| compound | case | functional | remark | mean length of the stretching bonds [Å] |
|---|---|---|---|---|
| OH-terminated amorphous SiO$_{2}$ (4.1 OH nm⁻²) | band of the symmetric Si-Cl stretch of Cl bonded to Si (mixed with the skeletal bend at Si bonded to C, two Cl and O; one mode per cell) at the reacting site before the step O-H* + O-Si(nPr)Cl2* → (O)2Si(nPr)Cl* + HCl (earlier: Si(nPr)Cl3 binds at O-H and loses Cl as HCl), cell area 1.5 nm² | rev-vdW-DF2 | one small patch, and a learned potential made the glass | 2.061 |